{"formula": "atomic O adsorbed on Ru(10-15) precovered with 5.9 C2H5 per nm²", "case": "1.35 nm² cell", "xc": "RPBE//rev-vdW-DF2", "remark": "the same calculation in rev-vdW-DF2 missed its lab check on clean surfaces; the layer rearranges into a lower form than its reference; the search may have missed a lower arrangement of the layer", "E_form using H₂O gas and H₂ gas as references [eV]": 0.12, "ΔE_ads relative to the clean surface (positive = weaker adsorption) [eV]": 0.58}